* Rb₂Cs₂PCl (space group No. 166): DFT-PBE density 2.872 g/cm³, mean distance to the nearest neighbour 3.474 Å, lattice constant a 5.969 Å, lattice constant c 28.29 Å, mean distance from the Cs site to its first shell of neighbours 3.355 Å
* Sn₅Ge₄Pb (space group No. 160): DFT-PBEsol density 5.943 g/cm³, mean distance to the nearest neighbour 2.643 Å, lattice constant a 4.396 Å, lattice constant c 54.65 Å, mean distance from the Pb site to its 4 nearest neighbours 2.856 Å
* HfMoC₂ (space group No. 166): DFT-PBEsol density 11.17 g/cm³, mean distance to the nearest neighbour 2.212 Å, lattice constant a 3.148 Å, lattice constant c 15.51 Å, mean distance from the Mo site to its 6 nearest neighbours 2.194 Å
* ordered Ba₀.₅Sr₀.₅PbO₃ (space group No. 65): DFT-PBE density 7.671 g/cm³, mean distance to the nearest neighbour 2.297 Å, lattice constant a 8.475 Å, lattice constant b 8.519 Å, lattice constant c 4.409 Å, mean distance from the Pb site to its 6 nearest neighbours 2.198 Å
* CrTaS4 (space group Cmmm): DFT-PBEsol density 5.429 g/cm³, mean distance to the nearest neighbour 2.338 Å, lattice constant a 7.998 Å, lattice constant b 8.158 Å, lattice constant c 3.386 Å, mean distance from the S site to its 3 nearest neighbours 2.370 Å
* PbSiGe₂ (space group No. 8): DFT-PBE density 5.822 g/cm³, mean distance to the nearest neighbour 2.511 Å, lattice constant a 15.85 Å, lattice constant b 4.185 Å, lattice constant c 10.18 Å, β of the conventional cell 105.4 °
* silicon(IV) oxide (SiO₂) (space group No. 141), pressurized to 4 GPa: DFT-PBEsol density 3.914 g/cm³, mean distance to the nearest neighbour 1.758 Å, shortest distance from Si to another atom 1.758 Å; vs measured: SiO2 (amorphous, fused quartz glass) at ambient pressure: density = 2.2 g/cm³ (293 K)
* ZnLiAl (space group No. 99): DFT-PBEsol density 3.302 g/cm³, mean distance to the nearest neighbour 2.737 Å, lattice constant a 2.751 Å, lattice constant c 6.599 Å, mean distance from the Li site to its 9 nearest neighbours 2.747 Å